r2SCAN meta-GGA predicts that Cu substituting for Ag in AgFeS2 (I-42d) (1 in 16) has a length of lattice vector a of 5.622 Å, a unit cell dimension c of 10.42 Å, an average nearest-neighbor distance at the 4-coordinate dopant site of 2.320 Å and a relative change in volume per atom of -0.979 %.
r2SCAN meta-GGA predicts that Ni substituting for Pd (NiPd) (site 2 of 4) in La1 Pd9 Y2 (#123) (1 in 18) has a length of lattice vector a of 4.125 Å, a unit cell dimension c of 12.33 Å, an average nearest-neighbor distance at the 12-coordinate dopant site of 2.874 Å and a relative change in volume per atom of -0.754 %.
DFT (PBEsol) predicts that Ca substituting for Ba (CaBa) in Ag1 Au3 Ba2 Ga4 (#21) (1 in 6) has a length of lattice vector a of 6.428 Å, a length of lattice vector b of 6.473 Å, a unit cell dimension c of 10.48 Å, an average nearest-neighbor distance at the 18-coordinate dopant site of 3.488 Å and a relative change in volume per atom of -1.569 %.
DFT (PBEsol) gives L10 NiFe (#123) a length of lattice vector a of 2.471 Å and a unit cell dimension c of 3.527 Å. When it is measured, a = 2.533, c = 3.582 Å (tetrataenite, tetraauricupride type, primitive tetragonal cell, Z=1).
HSE06+D3 predicts that Sn substituting for As in AsOF (Pna21) (1 in 8) (remark: doubtful: two programs disagree under rVV10) has a length of lattice vector a of 6.204 Å and a length of lattice vector b of 7.543 Å.
DFT (PBEsol) gives Ta1 Te4 (#15) a length of lattice vector a of 9.204 Å, a length of lattice vector b of 9.221 Å and a unit cell dimension c of 6.776 Å.
r2SCAN meta-GGA predicts that Fe substituting for Pt (FePt) in Al2 Ni1 Pt1 (#119) (1 in 9) has a length of lattice vector a of 3.613 Å, a unit cell dimension c of 8.052 Å, an average nearest-neighbor distance at the 12-coordinate dopant site of 2.622 Å and a relative change in volume per atom of -0.506 %.
r²SCAN+D3(BJ) predicts that I substituting for S (IS) (next to 3 Zr) in Hf1 S1 Se3 Zr1 (#156) (1 in 6) has a length of lattice vector a of 3.745 Å, a unit cell dimension c of 24.87 Å, an average nearest-neighbor distance at the 3-coordinate dopant site of 3.018 Å and a relative change in volume per atom of 2.126 %.